InGaAl3Sb5 (Cm) by HSE -> computed band gap 1.4 eV
NaBaVF₆ (#149), +1% biaxial (0001) strain at constant perpendicular cell length by rSCAN -> computed band gap 1.1 eV
CsAcTe2 (P63/mmc) by r²SCAN -> computed band gap 2.3 eV
TiNb₃S₄Se₄ (#156) by optB88-vdW -> computed band gap 0.0 eV
C3H5N9 (P-1), +3% biaxial strain in the (001) plane, other dimensions held by r2SCAN+D3(BJ)-ATM -> computed band gap 3.6 eV
Mn₃Ni₇ (#12) by HSE (remark: not the ground state) -> computed band gap 0.0 eV
Li2CdTe2 (P21/m) by GW (G₀W₀@HSE06) -> computed band gap 1.7 eV
Ba₂UPbO₆ (#225) by PBEsol+SOC -> computed band gap 0.9 eV
Np (#129) by AM05 -> computed band gap 0.0 eV [experimental value: band gap 0 eV (β, metallic, no gap)]
NbSn₂PtTe₈ (#10) by LAK -> computed band gap 0.0 eV
In₃S₄ (#65), [010] axis strained uniaxially by -1% by HSE -> computed band gap 0.0 eV
ThSi2-type BaGe2 (I41/amd) by HSEsol -> computed band gap 0.0 eV [experimental value: BaGe2 (orthorhombic, Pnma): band gap 1.0 eV]
LaIrIn₂ (#63) by r2SCAN+rVV10+SOC -> computed band gap 0.0 eV
Si₇C (#6), (100) in-plane biaxial strain of +3% by GGA-PBEsol -> computed band gap 0.0 eV
ordered WS₁.₅Se₀.₅ (#160), R3m ordered phase, 5% dissimilar pairs by rVV10 -> computed band gap 0.7 eV
BaZnCu₂P₂ (#164) by OFR2 -> computed band gap 0.0 eV